Calculated properties

At the r²SCAN level, Cs₂ZnSiO₄ (space group Cmc2₁, orthorhombic) shows a mean Bader basin volume V_Bader of Cs of 33.3 Å3, a mean Bader basin volume V_Bader of Zn of 10.9 Å3, a mean Bader basin volume V_Bader of Si of 2.9 Å3 and a mean Bader basin volume V_Bader of O of 16.9 Å3.
According to r²SCAN, MgFe₂CoC (space group P4/mmm, tetragonal) has a mean Bader basin volume V_Bader of Mg of 5.4 Å3, a mean Bader basin volume V_Bader of Fe of 14.2 Å3, a mean Bader basin volume V_Bader of Co of 14.4 Å3 and a mean Bader basin volume V_Bader of C of 9.7 Å3.